{"formula": "Ba2CaB2Te2Se4", "sg": "P-1, No. 2", "xc": "HLE16", "remark": "doubtful", "electron effective mass [m_e]": 1.46}
{"formula": "Cu2ZnSiS3Se", "sg": "Cm, No. 8", "xc": "HSE06", "calculated smallest direct gap [eV]": 2.303}
{"formula": "Ta3Ir2NiZnAl2", "sg": "Amm2, No. 38", "xc": "r2SCAN", "remark": "doubtful", "electron-phonon coupling constant λ": 0.770}
{"formula": "Ag2GaScS4", "sg": "I-4, No. 82", "xc": "PBEsol", "remark": "without LO-TO splitting", "highest zone-center phonon [cm-1]": 361}
{"formula": "cadmium hafnate", "sg": "Cmcm, No. 63", "case": "keeping the CaHfO3 lattice", "xc": "PBEsol", "lowest optical phonon at the zone centre (negative if imaginary) [cm⁻¹]": 31.38}
{"formula": "CoRh2Pt", "sg": "I-4m2", "case": "on the lattice of RuRh2Pt", "xc": "TPSS", "density of states within about 0.2 eV of the Fermi level [states/eV per atom]": 1.411, "mean Fermi velocity [10⁵ m/s]": 2.957, "spin polarisation near the Fermi level [%]": -17.07, "largest spin moment on one atom [μB]": 1.948}
{"formula": "SrOs2O6", "sg": "P-31m, No. 162", "case": "(0001) biaxial strain, ε = +1%", "xc": "PBEsol", "volume [Å³/atom]": 14}
{"formula": "Bi4SeTe5", "sg": "C2/m, No. 12", "xc": "HLE17", "hole mass (harmonic mean over directions) [m_e]": 0.232}
{"formula": "CsNa2BiBr6", "sg": "R3, No. 146", "case": "(0001) biaxial strain, ε = +2.4%", "xc": "r2SCANh", "calculated band gap [eV]": 4.4}
{"formula": "ZrHfSe2Te2", "sg": "P2/m, No. 10", "xc": "optB86b-vdW", "density of states within about 0.2 eV of the Fermi level [states/eV per atom]": 0.184}
{"formula": "CaZrN2", "sg": "R-3m, No. 166", "case": "at 3 GPa", "xc": "r2SCAN", "lowest optical phonon at the zone centre (negative if imaginary) [cm⁻¹]": 143.7, "mean lattice thermal conductivity at 300 K [W/(m K)]": 15.92, "lattice thermal conductivity across the c axis at 300 K [W/(m K)]": 18.19, "lattice thermal conductivity along the c axis at 300 K [W/(m K)]": 11.38, "mean lattice thermal conductivity at 300 K with a single isotope of each element [W/(m K)]": 16.44}
{"formula": "tetracyanoethylene", "sg": "P21/c, No. 14", "xc": "r2SCAN+D3(BJ)", "remark": "without LO-TO splitting", "highest zone-center phonon [cm-1]": 2333}
{"formula": "Ga6AlSb7", "sg": "I-4m2", "xc": "TM", "remark": "doubtful: it includes the strain energy of another functional's geometry", "formation energy [eV/atom]": -0.1}
{"formula": "VCr2S6", "sg": "P-31m, No. 162", "xc": "LDA", "remark": "doubtful: it includes the strain energy of another functional's geometry", "energy of mixing from VS2 and CrS2 in the P-3m1 structure [meV/atom]": 16.96}
{"formula": "Ba2ZnO2Br2", "sg": "C2/m, No. 12", "xc": "LDA", "formation energy [eV/atom]": -2.7}
{"formula": "Cs2CaCd2Te4", "sg": "C2/m", "xc": "r2SCAN", "hole mass (harmonic mean over directions) [m_e]": 0.604}
{"formula": "perovskite YGaO3", "sg": "Pnma, No. 62", "xc": "r2SCAN", "electron effective mass [m_e]": 0.47}
{"formula": "HfZrSiP", "sg": "R3m", "case": "on the lattice of HfZrAsP", "xc": "r2SCAN", "calculated band gap [eV]": 0.0}
{"formula": "HfNbN", "sg": "Cmmm, No. 65", "xc": "r2SCAN+SOC", "formation energy [eV/atom]": -1.1}
{"formula": "HgZn3S2Te2", "sg": "R3m, No. 160", "xc": "vdW-DF3-opt1", "formation energy [eV/atom]": -0.4}
{"formula": "Nb4Se3S5", "sg": "Cm, No. 8", "xc": "r2SCAN+D3(BJ)", "formation energy [eV/atom]": -1.1}
{"formula": "MgLu3C", "sg": "Pm-3m", "xc": "PET-OMAD-S (machine-learned potential)", "longitudinal speed of sound in a polycrystal [km/s]": 4.157, "transverse speed of sound in a polycrystal [km/s]": 2.471, "elastic Debye temperature [K]": 292.6}
{"formula": "HfSeTe", "sg": "P3m1, No. 156", "case": "(0001) biaxial strain, ε = +1%", "xc": "LDA", "volume [Å³/atom]": 26}
{"formula": "CsRbPdH4", "sg": "Pmmm, No. 47", "xc": "SevenNet-l3i5 (machine-learned potential)", "shear modulus (Hill average) [GPa]": 7.14, "Young's modulus (Hill average) [GPa]": 18.32, "Poisson's ratio (Hill average)": 0.282, "longitudinal speed of sound in a polycrystal [km/s]": 2.694, "transverse speed of sound in a polycrystal [km/s]": 1.484, "elastic Debye temperature [K]": 170.6}
{"formula": "Cd2ZnO3", "sg": "Cc, No. 9", "case": "at 10 GPa", "xc": "r2SCAN", "calculated band gap [eV]": 0.4}
{"formula": "Ta2MoAsP2", "sg": "Amm2, No. 38", "xc": "r2SCAN", "density of states within about 0.2 eV of the Fermi level [states/eV per atom]": 0.447, "Drude plasma energy (mean over directions) [eV]": 3.648, "resistivity times mean free path, ρλ (mean over directions) [10⁻¹⁶ Ω m²]": 15.84}
{"formula": "Ga5N2As2Sb", "sg": "R3m, No. 160", "case": "(0001) biaxial strain, ε = -1%", "xc": "SevenNet-0 (machine-learned potential)", "energy relative to the unstrained cell [meV/atom]": 1.180, "mean in-plane stress, positive in tension [GPa]": -0.910}
{"formula": "Ba3CaFe2O9", "sg": "P-3m1", "xc": "r2SCAN", "remark": "not the ground state", "formation energy [eV/atom]": -2.4}
{"formula": "ScRhCu2", "sg": "P4/mmm, No. 123", "xc": "LDA", "volume [Å³/atom]": 13}
{"formula": "KAu2PSe4", "sg": "I222, No. 23", "xc": "r2SCAN", "volume [Å³/atom]": 29}
{"formula": "Cs2PtP2", "sg": "Cmcm", "xc": "HSE06", "remark": "doubtful", "hole mass (harmonic mean over directions) [m_e]": 1.114}
{"formula": "CsBr2", "sg": "C2/m, No. 12", "xc": "LDA", "volume [Å³/atom]": 39}